Computed values

Compound  Space group  System  Theory  Remark  Surface energy per unit area [J/m²]
Cu2HgSiTeS3  Cm  (001) face  r2SCAN  -  0.30
La4BiTe3  I4/mmm  (001) face  r2SCAN  -  0.48
MnBe3  P4/mmm  (100) face  r2SCAN  -  2.65
LaP3O9·3H2O  P-6  (11-22) face  r²SCAN+rVV10  perhaps lowered by a distortion  0.60